Compound & Case & Functional & Remark & Result \\
\hline
InGaZnO$_4$ in a low-density amorphous state at 4.75 g/cm³ & O atom (neighbours In at 2.11 Å (which has 5 O), In at 2.14 Å (5 O), In at 2.26 Å (5 O)), defect-free, melt-quenched sample 1, broadened by 1 eV, energy scale aligned to the experimental peak of ZnO & r²SCAN with half a core hole & such values missed their lab check; a learned potential made the glass & X-ray absorption onset E$_{onset}$ at the O K edge (0.25 Mb criterion) 530.65 eV; centroid energy of the O K-edge absorption spectrum between 528 and 548 eV 537.93 eV; E$_{peak}$ (O K-edge XAS, peak 1 of 2) 532.2 eV; energy of the 2nd of 2 maxima in the oxygen K-edge X-ray absorption spectrum 538.3 eV \\
a-In–Ga–Zn–O with cation ratio In:Ga:Zn = 1:1:2 & O atom (neighbours In at 2.12 Å (which has 6 O), Zn at 2.14 Å (5 O), In at 2.16 Å (5 O), Zn at 2.17 Å (5 O)), defect-free, melt-quenched sample 2, broadened by 1 eV, energy scale aligned to the experimental peak of ZnO & r²SCAN with a full core hole & such values missed their lab check; a learned potential made the glass & X-ray absorption onset E$_{onset}$ at the O K edge (0.25 Mb criterion) 531.33 eV; centroid energy of the O K-edge absorption spectrum between 528 and 548 eV 538.12 eV; E$_{peak}$ (O K-edge XAS, peak 1 of 3) 535.6 eV; energy of the 2nd of 3 maxima in the oxygen K-edge X-ray absorption spectrum 538.4 eV; O K-edge XANES peak position (peak 3 of 3) 545.4 eV \\
amorphous In-Ga-Zn oxide (In:Ga:Zn = 1:2:1) & O atom (neighbours Ga at 1.83 Å (which has 5 O), Zn at 1.86 Å (4 O), Zn at 2.00 Å (5 O)), defect-free, quenched sample 4, 1 eV broadening, energy scale calibrated to ZnO's measured peak & r²SCAN with half a core hole & such values missed their lab check; a learned potential made the glass & X-ray absorption onset E$_{onset}$ at the O K edge (0.25 Mb criterion) 532.27 eV; centroid energy of the O K-edge absorption spectrum between 528 and 548 eV 538.98 eV; E$_{peak}$ (O K-edge XAS, peak 1 of 2) 536.2 eV; energy of the 2nd of 2 maxima in the oxygen K-edge X-ray absorption spectrum 541.4 eV \\
amorphous In-Zn-O with In:Zn = 1:3 & O atom (neighbours Zn at 1.87 Å (which has 3 O), Zn at 2.06 Å (5 O), In at 2.09 Å (5 O), Zn at 2.13 Å (5 O); 2.45 Å from the defect) at an O vacancy (charge +2; the missing O was bonded to 1 In and 3 Zn; nearest metals Zn at 2.0 Å, Zn at 2.3 Å, In at 2.6 Å, Zn at 2.7 Å and Zn at 3.3 Å), broadening of 1 eV, energy axis shifted so the ZnO peak matches experiment & r²SCAN with a full core hole & such values missed their lab check; a learned potential made the glass & X-ray absorption onset E$_{onset}$ at the O K edge (0.25 Mb criterion) 531.66 eV; centroid energy of the O K-edge absorption spectrum between 528 and 548 eV 538.76 eV; E$_{peak}$ (O K-edge XAS, peak 1 of 3) 533.5 eV; energy of the 2nd of 3 maxima in the oxygen K-edge X-ray absorption spectrum 541.4 eV; O K-edge XANES peak position (peak 3 of 3) 546.1 eV \\
amorphous In$_2$O$_3$ (a-In$_2$O$_3$) & mean spectrum of 8 random O atoms, defect-free, melt-quenched sample 3, broadened by 1 eV, energy scale aligned to the experimental peak of ZnO & r²SCAN with half a core hole & such values missed their lab check; a learned potential made the glass & X-ray absorption onset E$_{onset}$ at the O K edge (0.25 Mb criterion) 531.23 eV; centroid energy of the O K-edge absorption spectrum between 528 and 548 eV 538.40 eV; E$_{peak}$ (O K-edge XAS, peak 1 of 2) 533.4 eV; energy of the 2nd of 2 maxima in the oxygen K-edge X-ray absorption spectrum 539.6 eV \\
amorphous In-Ga oxide (In:Ga = 1:1) & O atom (of a hydroxyl; neighbours Ga at 1.92 Å (which has 5 O), In at 2.21 Å (6 O), In at 2.52 Å (6 O); H at 0.969 Å; 0.97 Å from the defect) at interstitial H (charge +1; as a hydroxyl; nearest metals Ga at 2.4 Å, In at 2.6 Å, Ga at 2.9 Å, In at 3.0 Å and In at 3.2 Å), 1 eV broadening, energy scale calibrated to ZnO's measured peak & LAK with a full core hole on r²SCAN geometries & such values missed their lab check; a learned potential made the glass & X-ray absorption onset E$_{onset}$ at the O K edge (0.25 Mb criterion) 533.87 eV; centroid energy of the O K-edge absorption spectrum between 528 and 548 eV 539.45 eV; E$_{peak}$ (O K-edge XAS, peak 1 of 2) 535.4 eV; energy of the 2nd of 2 maxima in the oxygen K-edge X-ray absorption spectrum 539.2 eV \\
amorphous In-Ga-Zn oxide (In:Ga:Zn = 3:1:2) & O atom (neighbours In at 2.05 Å (which has 5 O), In at 2.08 Å (5 O), In at 2.20 Å (6 O); 2.98 Å from the defect) at an O vacancy (charge +2; the missing O was bonded to 1 In, 1 Ga and 2 Zn; nearest metals Zn at 2.0 Å, Zn at 2.3 Å, In at 2.6 Å, Ga at 2.6 Å and In at 3.3 Å), 1 eV broadening, energy scale calibrated to ZnO's measured peak & r²SCAN with a full core hole & such values missed their lab check; a learned potential made the glass & X-ray absorption onset E$_{onset}$ at the O K edge (0.25 Mb criterion) 530.62 eV; centroid energy of the O K-edge absorption spectrum between 528 and 548 eV 538.30 eV; E$_{peak}$ (O K-edge XAS, peak 1 of 5) 532.8 eV; energy of the 2nd of 5 maxima in the oxygen K-edge X-ray absorption spectrum 535.6 eV; O K-edge XANES peak position (peak 3 of 5) 538.5 eV; O K-edge NEXAFS peak position (4th of 5) 541.0 eV \\
a-In–Ga–Zn–O with cation ratio In:Ga:Zn = 5:1:3 & mean spectrum of 8 random O atoms, defect-free, melt-quenched sample 4, broadened by 1 eV, energy scale aligned to the experimental peak of ZnO & LAK with a full core hole on r²SCAN geometries & such values missed their lab check; a learned potential made the glass & X-ray absorption onset E$_{onset}$ at the O K edge (0.25 Mb criterion) 531.55 eV; centroid energy of the O K-edge absorption spectrum between 528 and 548 eV 538.35 eV; E$_{peak}$ (O K-edge XAS, peak 1 of 2) 534.2 eV; energy of the 2nd of 2 maxima in the oxygen K-edge X-ray absorption spectrum 538.3 eV \\